When polar orthorhombic (Pca2_1) Hf0.5Zr0.5O2, Y on 6.25% of cation sites, Ge on 3.12% of cation sites, compensating O vacancies on 1.56% of O sites (zero stress, single Zr15Hf14Y2GeO63 SQS, homogeneous polarization switching via the tetragonal phase) is calculated with LDA (remark: not checked against measurements), the switching barrier is 38.2 meV per formula unit, the energy of the reversed state relative to the start, with the dopants left in place is 24.5 meV per formula unit and the spontaneous polarization (half the charge switched along c) is 48.2 μC/cm².

When the reaction Mo(C2H5)F4* → Mo(C2H4)F4* + H* on Mo(110) is calculated with harmonic transition-state theory on r2SCAN+rVV10//rev-vdW-DF2 (remark: the same calculation in rev-vdW-DF2 missed its lab check on barriers), the log10 of the forward rate constant in s⁻¹ (200 °C) is 10.0, the log10 of the forward rate constant in s⁻¹ (300 °C) is 10.5, the log10 of the forward rate constant in s⁻¹ (400 °C) is 10.9 and the log10 of the backward rate constant in s⁻¹ (300 °C, per site at unit coverages) is 2.1.

When cleavage of CHCHCCHCH* into CHCHC* and C2H2* on PtSi(011) terminated by Si (axis convention b < a < c) is calculated with RPBE//rev-vdW-DF2 (remark: not checked against measurements), the reaction energy (each species adsorbed separately) is 1.37 eV.

We ran LAK on r2SCAN geometries on an O atom (bonded to 2 In and 1 Ga at 1.81 to 2.32 Å) in non-crystalline InGaZnO4 (sample 5, generated by quenching, no defect introduced) (remark: such values missed their lab check; a learned potential made the glass) and found that its quadrupole coupling C_Q of ¹⁷O is -4.46 MHz.